{"compound": "rubidium potassium neptunium selenide (RbK3Np2Se6)", "space_group": "No. 12", "method": "r2SCAN+rVV10", "Bader partial charge averaged over Rb sites [e]": 0.76, "Bader partial charge averaged over K sites [e]": 0.81, "Bader partial charge averaged over Np sites [e]": 1.92, "Bader partial charge averaged over Se sites [e]": -1.17}
{"compound": "intermetallic ScMn5Ga7", "space_group": "No. 44", "method": "r2SCAN meta-GGA", "elastic shear modulus [GPa]": 47.7, "Young modulus [GPa]": 119, "negative ratio of transverse to axial strain": 0.25, "volumetric mass density [g cm⁻³]": 6.73, "B [GPa]": 76.9, "Ranganathan–Ostoja-Starzewski anisotropy index": 0.19}
{"compound": "scandium molybdenum oxide (Sc3MoO6)", "space_group": "No. 148", "method": "r2SCAN+U", "elastic constant C15 [GPa]": 4.0}
{"compound": "intermetallic Co3Ni2Ir6", "space_group": "No. 2", "method": "r2SCAN meta-GGA", "Drude plasma frequency [eV]": 2.61, "v_F,rms [×10⁵ m/s]": 1.94, "ρ_0 × λ [×10⁻¹⁶ Ω m²]": 15.7, "ω_p,min [eV]": 2.37, "largest principal value of ω_p [eV]": 2.80, "product of bulk resistivity and mean free path (ρ_0λ) along the optimal axis [×10⁻¹⁶ Ω m²]": 14.0}
{"compound": "lithium lead cadmium fluoride (Li2PbCdF8)", "space_group": "No. 65", "method": "r2SCAN shifted to the HSE06 gap", "direct optical absorption onset E_onset at 1 μm⁻¹ [eV]": 4.62, "calculated absorption onset relative to the band gap [eV]": 0.66, "direct optical absorption onset E_onset at 10 μm⁻¹ [eV]": 5.42, "direct-transition absorption coefficient α(589 nm) [per μm]": 0.00, "ideal solar cell efficiency for a 0.5 μm thick absorber with direct absorption only [%]": 0.0}
{"compound": "KNa2PO3S", "space_group": "No. 8", "method": "r2SCAN meta-GGA", "magnitude of e²qQ/h at the Na site [MHz]": 2.45, "position of the highest-frequency peak in the sodium NQR spectrum [MHz]": 1.26, "phosphorus electric field gradient (V_zz) [×10²¹ V/m²]": 3.59, "EFG asymmetry parameter η at the P site": 0.10, "sulfur electric field gradient (V_zz) [×10²¹ V/m²]": 15.1, "EFG asymmetry parameter η at the S site": 0.04}
{"compound": "yttrium cobalt silicide (YCo3Si2)", "space_group": "No. 74", "method": "r2SCAN meta-GGA", "D(E_F) [per eV per atom]": 0.28}
{"compound": "scandium aluminum oxide (Sc3AlO6)", "space_group": "No. 148", "method": "r2SCAN meta-GGA", "formation energy relative to the convex hull [meV/atom]": 0.0, "atomisation energy per atom [eV atom⁻¹]": 6.99, "volumetric mass density [g cm⁻³]": 3.90}